First-principles data

* GaN (P63/mmc): MS2 energy relative to the wurtzite structure 593.3 meV/atom
* AlN (aluminum nitride) (#216): DFT (LDA) energy relative to the wurtzite structure 21.78 meV/atom
* InN (P-6m2), started as P-6m2: PET-OMat-S (machine-learned potential) (remark: doubtful: it includes the strain energy of another functional's geometry) energy relative to the wurtzite structure 356.3 meV/atom